Compound	Symmetry	Method	Result
Cs2K2Mg4Sb3As	I4mm	SCAN	computed band gap 1.4 eV
cubic Sr3SnS	Pm-3m, No. 221	AM05	longitudinal speed of sound in a polycrystal 4.078 km/s; transverse speed of sound in a polycrystal 2.462 km/s; elastic Debye temperature 247.2 K